Simulation summary

crystal; case; theory; remark; nuclear quadrupole coupling constant C_Q of ¹⁷O [MHz]
amorphous InGaZnO4 quenched at 270 K/ps; "O atom (bonded to 1 In and 2 Zn; 3.85 Å from the defect) at interstitial H (charge -1; as H on metal; nearest metals Zn at 1.6 Å, Ga at 2.4 Å, Ga at 2.6 Å, Zn at 3.3 Å and Zn at 3.4 Å)"; HSE06 on r2SCAN geometries; "such values missed their lab check; a learned potential made the glass; usually not the lowest form at this charge; includes a lasting rearrangement of the glass"; 4.69